An O atom (bonded to 1 In and 3 Zn at 1.94 to 2.12 Å) in amorphous InGaZnO4 of low density (5.53 g/cm³) (defect-free, quenched sample 7) was studied in r²SCAN (remark: such values missed their lab check; a learned potential made the glass), where its ¹⁷O C_Q equals 3.31 MHz and its electric field gradient asymmetry parameter equals 0.17.